Computed values

HSE06 predicts that Zr2Ta3NbN2 [P4mm] (+1.6% biaxial strain in the (001) plane, other dimensions held) has an electronic density of states near the Fermi level (within about 0.2 eV) of 0.472 states/eV per atom.

HSE06 predicts that CdHf [P4/nmm, No. 129] (in the unit cell of HfAg) has an electronic density of states near the Fermi level (within about 0.2 eV) of 0.400 states/eV per atom and a Fermi-surface average of vF of 6.063 10⁵ m/s.

v2-sregTM gives Ni2RhFe [P4/mmm, No. 123] an electronic density of states near the Fermi level (within about 0.2 eV) of 0.618 states/eV per atom, a Fermi-surface average of vF of 3.803 10⁵ m/s, a spin polarisation in the vicinity of the Fermi level of -12.82 % and a maximum spin magnetic moment on a single atom of 3.018 μ_B.

PBEsol predicts that Y2BaO2 [I4/mmm, No. 139] has an electronic density of states near the Fermi level (within about 0.2 eV) of 0.659 states/eV per atom.

HSE06 predicts that CoMnB2 [Pmc21, No. 26] (under 8 GPa pressure) (remark: doubtful: the cell isn't fully relaxed) has an electronic density of states near the Fermi level (within about 0.2 eV) of 0.226 states/eV per atom, a spin polarisation in the vicinity of the Fermi level of -21.28 % and a maximum spin magnetic moment on a single atom of 3.297 μ_B.

TM predicts that CuMo7 [I4/mmm, No. 139] has an electronic density of states near the Fermi level (within about 0.2 eV) of 0.907 states/eV per atom.

optB88-vdW predicts that MoTaS2Se2 [R3m, No. 160] has an electronic density of states near the Fermi level (within about 0.2 eV) of 0.452 states/eV per atom.

r²SCAN gives SnCoFe [P63/mmc, No. 194] an electronic density of states near the Fermi level (within about 0.2 eV) of 0.748 states/eV per atom, a spin polarisation in the vicinity of the Fermi level of -64.85 % and a maximum spin magnetic moment on a single atom of 2.907 μ_B.

r2SCAN+SOC predicts that Cr2Ti3C2N3 [I4mm, No. 107] has an electronic density of states near the Fermi level (within about 0.2 eV) of 0.247 states/eV per atom, a maximum spin magnetic moment on a single atom of 2.776 μ_B and a maximum absolute m_orb over all atomic sites of 0.025 μ_B.

PBEsol gives GaRuH6 [R-3, No. 148] an electronic density of states near the Fermi level (within about 0.2 eV) of 0.513 states/eV per atom, a spin polarisation in the vicinity of the Fermi level of -72.22 % and a maximum spin magnetic moment on a single atom of 0.432 μ_B.

BEEF-vdW gives Cu5La [F-43m, No. 216] an electronic density of states near the Fermi level (within about 0.2 eV) of 0.554 states/eV per atom.

HSE06 gives Cu3Li4 [I4/mmm, No. 139] an electronic density of states near the Fermi level (within about 0.2 eV) of 0.313 states/eV per atom.

LDA gives V5TiC4 [P4/m, No. 83] an electronic density of states near the Fermi level (within about 0.2 eV) of 0.542 states/eV per atom.

r²SCAN predicts that Ga4NAs2Bi [R3m, No. 160] has an electronic density of states near the Fermi level (within about 0.2 eV) of 0.153 states/eV per atom.

r²SCAN gives NiPd3Fe3Mn [Pmm2, No. 25] (+2.4% biaxial strain parallel to (001)) (remark: doubtful: the average over energy may be far from the value at the Fermi level itself, and can even change the other way) an electronic density of states near the Fermi level (within about 0.2 eV) of 0.595 states/eV per atom.

r²SCAN gives CuV2 [Fmmm, No. 69] (+0.8% biaxial strain parallel to (001)) an electronic density of states near the Fermi level (within about 0.2 eV) of 0.785 states/eV per atom, a Fermi-surface average of vF of 3.517 10⁵ m/s, an E_strain of 1.132 meV per atom and a mean in-plane stress (negative in compression) of 2.061 GPa.

optB88-vdW gives Pd7Ge [Fm-3m, No. 225] (+2.4% biaxial strain parallel to (001)) an electronic density of states near the Fermi level (within about 0.2 eV) of 1.279 states/eV per atom.

r²SCAN gives GaIn2SbN4 [Amm2, No. 38] an electronic density of states near the Fermi level (within about 0.2 eV) of 0.124 states/eV per atom.

PBEsol gives Cr5Ti3 [Cmmm, No. 65] an electronic density of states near the Fermi level (within about 0.2 eV) of 1.538 states/eV per atom.

MS-B86bl predicts that Pd6CoCr [P4/mmm, No. 123] (remark: not the ground state) has an electronic density of states near the Fermi level (within about 0.2 eV) of 1.133 states/eV per atom, a spin polarisation in the vicinity of the Fermi level of 14.68 % and a maximum spin magnetic moment on a single atom of 3.077 μ_B.

r²SCAN gives SnLu4SiS2 [I-4m2, No. 119] (in the unit cell of Y4SnSiS2) an electronic density of states near the Fermi level (within about 0.2 eV) of 0.135 states/eV per atom.

HSE06 predicts that AlMgAg2Sc4 [R-3m, No. 166] has an electronic density of states near the Fermi level (within about 0.2 eV) of 0.468 states/eV per atom.

MN15-L gives Ge4SiC5 [R3m, No. 160] an electronic density of states near the Fermi level (within about 0.2 eV) of 0.146 states/eV per atom.

HSE06 gives CoRu3WTi3 [P4mm, No. 99] an electronic density of states near the Fermi level (within about 0.2 eV) of 0.241 states/eV per atom, a spin polarisation in the vicinity of the Fermi level of 16.87 % and a maximum spin magnetic moment on a single atom of 1.905 μ_B.